When 1L-MoTe<sub>2</sub> covered by Mg<sub>0.6</sub>Sc<sub>0.4</sub>O<sub>1.2</sub> is calculated with r2SCAN (remark: a learned potential made the glass; this method failed its lab check), the mass density of the insulator is 3.260 g/cc and the insulator ε<sub>∞</sub> is 3.437.
We ran r2SCAN on 4H-SiC covered by Hf<sub>0.3</sub>Si<sub>0.7</sub>O<sub>2</sub> (remark: a learned potential made the glass) and found that its mass density of the insulator is 3.711 g/cc and its insulator ε<sub>∞</sub> is 2.463.
When amorphous Be0.9Si0.1O1.1 on 4H-SiC is calculated with r2SCAN (remark: a learned potential made the glass), the mass density of the insulator is 2.351 g/cc and the insulator ε<sub>∞</sub> is 2.562.
When GaN covered by Si<sub>0.6</sub>Mg<sub>0.4</sub>O<sub>1.6</sub> is calculated with r2SCAN (remark: a learned potential made the glass), the mass density of the insulator is 2.463 g/cc and the insulator ε<sub>∞</sub> is 2.311.